Al1 Ga6 In1 S4 Se4 (space group Cm, No. 8) by HSE06+D3(BJ) (remark: doubtful: it includes the strain energy of another functional's geometry) → excess enthalpy over a mechanical mixture of P3m1 Ga$_{3}$AlSe$_{2}$S$_{2}$ and P3m1 Ga$_{3}$InSe$_{2}$S$_{2}$ -6.467 meV/atom